Calculated properties

DFT-PBEsol run on Zn3S2Te (Imm2) finished: transverse speed of sound in a polycrystal = 2.487 km/s, elastic Debye temperature = 296.1 K